{"compound": "Na2TcO3", "space_group": "C2/m", "system": "no spin", "method": "r2SCAN+rVV10", "D_calc [g/cm³]": 4.99, "E_coh [eV/atom]": 4.65}
{"compound": "Rh2O3", "space_group": "Fddd", "observed": "Rh2O3 (hexagonal, R-3c): density = 8.2 g/cm³ (298 K)", "method": "r²SCAN", "D_calc [g/cm³]": 7.20, "decomposition energy (negative if stable) [meV/atom]": 167, "E_coh [eV/atom]": 4.61}
{"compound": "FeNbBr6", "space_group": "C2/m", "method": "r2SCAN+U", "D_calc [g/cm³]": 4.12}
{"compound": "Mn3Ge2O5(OH)4", "space_group": "P31m", "method": "r2SCAN+rVV10", "D_calc [g/cm³]": 3.80, "decomposition energy (negative if stable) [meV/atom]": 20, "E_coh [eV/atom]": 4.61}
{"compound": "half-Heusler TaIrGe", "method": "GGA-PBEsol", "D_calc [g/cm³]": 13.98}
{"compound": "HfMoI2Br5", "space_group": "Pc", "method": "r2SCAN+U+rVV10", "D_calc [g/cm³]": 4.68, "decomposition energy (negative if stable) [meV/atom]": 31}
{"compound": "tungsten(III) fluoride (WF3)", "space_group": "R-3", "method": "r2SCAN+U", "D_calc [g/cm³]": 6.82, "decomposition energy (negative if stable) [meV/atom]": 89}
{"compound": "VBrCl", "space_group": "I4_1md", "method": "r2SCAN+U", "D_calc [g/cm³]": 3.75, "decomposition energy (negative if stable) [meV/atom]": 10}
{"compound": "Lu2ScHf6", "space_group": "C2/m", "method": "r²SCAN", "D_calc [g/cm³]": 11.45, "decomposition energy (negative if stable) [meV/atom]": 47, "E_coh [eV/atom]": 5.61, "DOS at the Fermi level [per eV per atom]": 0.80}
{"compound": "NaB3O5", "space_group": "Cc", "system": "no spin", "observed": "(Na2O)0.25(B2O3)0.75 (alloy, amorphous): density = 2.266 g/cm³ (annealed glass, batch composition, Archimedes in kerosene)", "method": "GGA-PBE", "D_calc [g/cm³]": 2.24, "E_coh [eV/atom]": 6.29}
{"compound": "CoMnTi2O6", "space_group": "P1", "method": "r2SCAN+U", "D_calc [g/cm³]": 4.76}
{"compound": "L21 Fe2NbAl", "method": "r²SCAN", "D_calc [g/cm³]": 7.58, "decomposition energy (negative if stable) [meV/atom]": 17, "E_coh [eV/atom]": 5.06}
{"compound": "TlMoCl4", "space_group": "C2/c", "method": "r2SCAN+rVV10", "D_calc [g/cm³]": 4.97, "E_coh [eV/atom]": 3.52}
{"compound": "(ClO2F)2(Cl2)(ClF3)2", "space_group": "P-1", "method": "r2SCAN+rVV10", "D_calc [g/cm³]": 2.27, "decomposition energy (negative if stable) [meV/atom]": 15, "E_coh [eV/atom]": 1.94}
{"compound": "Sr2TiReO6", "space_group": "Fm-3m", "method": "r2SCAN+U", "D_calc [g/cm³]": 6.84, "DOS at the Fermi level [per eV per atom]": 0.08}
{"compound": "delafossite silver chromium dioxide", "space_group": "R-3m", "observed": "density = 6850 kg/m³", "method": "r2SCAN+U", "D_calc [g/cm³]": 6.62, "decomposition energy (negative if stable) [meV/atom]": -78}
{"compound": "aluminium orthoborate (AlBO3)", "space_group": "C2/c", "method": "GGA-PBEsol", "D_calc [g/cm³]": 3.79}
{"compound": "Fe4Co3Al", "space_group": "Im-3m", "method": "r²SCAN", "D_calc [g/cm³]": 7.52, "E_coh [eV/atom]": 4.70, "DOS at the Fermi level [per eV per atom]": 0.817}
{"compound": "Sm2SCl4", "space_group": "C2/c", "method": "r²SCAN", "D_calc [g/cm³]": 4.61, "decomposition energy (negative if stable) [meV/atom]": 4}
{"compound": "Li6LuSb3", "space_group": "R-3m", "method": "r²SCAN", "D_calc [g/cm³]": 4.99, "decomposition energy (negative if stable) [meV/atom]": 8, "E_coh [eV/atom]": 2.98}
{"compound": "LaTi2PtAl5", "space_group": "P4mm", "method": "r²SCAN", "D_calc [g/cm³]": 5.67, "decomposition energy (negative if stable) [meV/atom]": 36, "E_coh [eV/atom]": 4.78, "DOS at the Fermi level [per eV per atom]": 0.44}
{"compound": "Mg3Ag4Zn", "space_group": "I4/mmm", "method": "r²SCAN", "D_calc [g/cm³]": 6.85, "decomposition energy (negative if stable) [meV/atom]": 5, "E_coh [eV/atom]": 2.43, "DOS at the Fermi level [per eV per atom]": 0.28}
{"compound": "LiAlO2", "space_group": "Pna21", "observed": "density = 2.685 g/cm³ (β, orthorhombic)", "method": "r²SCAN", "D_calc [g/cm³]": 2.72, "decomposition energy (negative if stable) [meV/atom]": 6, "E_coh [eV/atom]": 5.68}
{"compound": "magnesium tetraboride (MgB4)", "space_group": "Pnma", "observed": "density = 2.495 g/cm³ (pycnometry)", "method": "GGA-PBE", "D_calc [g/cm³]": 2.51, "decomposition energy (negative if stable) [meV/atom]": -9, "E_coh [eV/atom]": 5.44}
{"compound": "CeRhAs", "space_group": "P6_3mc", "method": "r²SCAN", "D_calc [g/cm³]": 8.78, "E_coh [eV/atom]": 5.35}
{"compound": "NaLaVO4", "space_group": "P4/nmm", "method": "r2SCAN+U", "D_calc [g/cm³]": 4.86, "decomposition energy (negative if stable) [meV/atom]": 109}
{"compound": "cubic monostrontium ruthenate", "space_group": "Pm-3m", "observed": "SrRuO3 (orthorhombic, Pnma): density = 6.484 g/cm³", "method": "r²SCAN", "D_calc [g/cm³]": 6.43, "decomposition energy (negative if stable) [meV/atom]": 26, "E_coh [eV/atom]": 5.35, "DOS at the Fermi level [per eV per atom]": 0.24}
{"compound": "Ba8Co8O23", "space_group": "Amm2", "method": "r²SCAN", "D_calc [g/cm³]": 6.08, "decomposition energy (negative if stable) [meV/atom]": 28, "E_coh [eV/atom]": 5.10, "DOS at the Fermi level [per eV per atom]": 0.19}
{"compound": "TlFe2Te2", "space_group": "Cmmm", "method": "r²SCAN", "D_calc [g/cm³]": 7.37, "decomposition energy (negative if stable) [meV/atom]": 39, "E_coh [eV/atom]": 3.34}
{"compound": "Y2ScB4N", "space_group": "P6_3/mmc", "method": "r²SCAN", "D_calc [g/cm³]": 4.87, "decomposition energy (negative if stable) [meV/atom]": 62, "E_coh [eV/atom]": 6.23, "DOS at the Fermi level [per eV per atom]": 0.24}
{"compound": "VMo2S4", "space_group": "C2/m", "method": "r²SCAN", "D_calc [g/cm³]": 5.32, "decomposition energy (negative if stable) [meV/atom]": 21, "E_coh [eV/atom]": 4.95}
{"compound": "RbLiReCl6", "space_group": "Pmmm", "method": "r2SCAN+rVV10", "D_calc [g/cm³]": 3.38, "decomposition energy (negative if stable) [meV/atom]": 176, "E_coh [eV/atom]": 3.42}